formula  space group  case  theory  remark  volume change (at 22.5% tensile strain) [%]
RuAl  No. 221  tensile loading in the [210] direction, uniaxial stress state  r²SCAN  past the first instability in r2SCAN  7.8